Simulation summary

r²SCAN+rVV10 gives a free-standing Hf0.5Zr0.5O2 slab (parent phase: polar orthorhombic Pca21, orientation: (010), cation layers: 6) (P ∥ c, alternating Hf/Zr planes, 2 NH3(ads)/27 Å² on each face) (remark: not checked against measurements) a surface stress f along the 5.06 Å cell axis (f > 0 for tension) of -1.60 N/m, a τ⊥ (surface stress normal to the 5.06 Å cell edge, tension positive) of -0.27 N/m and a surface shear stress magnitude along the 5.06 Å cell vector of 0.08 N/m.
r²SCAN+rVV10 gives a free-standing (101) film of 12 cation layers cut from polar orthorhombic (Pca21) ZrO2 (polar axis c, with 3 H2O taken up on each face and 1 × (H⁺ taken off on the positive face and H⁺ added on the negative face) per 37 Å² cell) (remark: not checked against measurements) a surface stress f along the 5.06 Å cell axis (f > 0 for tension) of 0.67 N/m, a τ⊥ (surface stress normal to the 5.06 Å cell edge, tension positive) of 0.59 N/m and a surface shear stress magnitude along the 5.06 Å cell vector of 0.82 N/m.